Calculated properties

Task: estimate the r2SCAN meta-GGA result for L21 Ru2VGe.
Answer: interband ε2 (0.5 eV) 14, interband ε2 (0.75 eV) 11, interband ε2 (1 eV) 9.4, interband ε2 (1.25 eV) 9.8, interband ε2 (1.5 eV) 14 and interband ε2 (2 eV) 26